Calculated properties

We ran rVV10 on NbMnSe5 [P21/m] (remark: not the ground state) and found that its density of states within about 0.4 eV of the Fermi level is 0.436 states/eV per atom, its spin polarisation near the Fermi level is 23.75 % and its largest spin moment on one atom is 3.366 μB. When Pd3TaTeSe7 [Pm, monoclinic] (under uniaxial strain of +1.2% in the [001] direction) is calculated with rVV10, the density of states within about 0.4 eV of the Fermi level is 0.438 states/eV per atom, the energy relative to the unstrained cell is 0.388 meV/atom and the uniaxial stress, positive in tension is 0.580 GPa. When HfZr2SnTe8 [P2/m] is calculated with r²SCAN+D3(BJ), the density of states within about 0.4 eV of the Fermi level is 0.273 states/eV per atom, the shear modulus (Hill average) is 15.99 GPa, the Young's modulus (Hill average) is 39.97 GPa and the Poisson's ratio (Hill average) is 0.250. When PbSi5CGe5 [P3m1, trigonal] is calculated with rSCAN, the density of states within about 0.4 eV of the Fermi level is 0.142 states/eV per atom. We ran r2SCAN meta-GGA on Sb3Ga4P6As [R3m] and found that its density of states within about 0.4 eV of the Fermi level is 0.298 states/eV per atom. We ran r2SCAN meta-GGA on SrMg2Ir4Si4 [I-42m, tetragonal] (under uniaxial strain of -1% in the [100] direction) and found that its density of states within about 0.4 eV of the Fermi level is 0.369 states/eV per atom, its energy relative to the unstrained cell is 1.036 meV/atom and its uniaxial stress, positive in tension is -1.831 GPa. We ran r2SCAN meta-GGA on Sn5Ge6C [P3m1, trigonal] and found that its density of states within about 0.4 eV of the Fermi level is 0.154 states/eV per atom. When Zn4Ag4Bi3Sb [I4mm, tetragonal] is calculated with GGA-PBEsol, the density of states within about 0.4 eV of the Fermi level is 0.359 states/eV per atom. We ran r²SCAN+D3(BJ) on VW3S3Se5 [P3m1] and found that its density of states within about 0.4 eV of the Fermi level is 0.090 states/eV per atom, its spin polarisation near the Fermi level is -36.74 % and its largest spin moment on one atom is 1.067 μB. When Ni5AgIn9 [P31m, trigonal] (+1% isotropic strain within the (0001) plane) is calculated with r2SCAN meta-GGA, the density of states within about 0.4 eV of the Fermi level is 0.303 states/eV per atom and the mean in-plane stress, positive in tension is 1.860 GPa. When Os9O10 [P-1, triclinic] (at the lattice parameters of Fe9O10) is calculated with vdW-DF-C09, the density of states within about 0.4 eV of the Fermi level is 0.543 states/eV per atom. When Mg2In4AlZnSn4 [I222, orthorhombic] (-0.5% isotropic strain within the (010) plane) is calculated with DFT-LDA (remark: doubtful), the density of states within about 0.4 eV of the Fermi level is 0.373 states/eV per atom.